[HSE06 on r2SCAN geometries] amorphous ternary oxide containing gallium and zinc in a mole ratio of 1 to 5, Zn atom (bonded to 5 O; to 4 O without the defect; 3.67 Å from the defect) at interstitial H (charge -1; as H on metal; nearest metals Zn at 1.6 Å, Zn at 1.7 Å, Zn at 2.7 Å, Zn at 2.9 Å and Zn at 3.0 Å) (remark: such values missed their lab check; a learned potential made the glass; usually not the lowest form at this charge; includes a lasting rearrangement of the glass; the sign means little, as η is near 1): ⁶⁷Zn NQCC (C_Q) = 15.9 MHz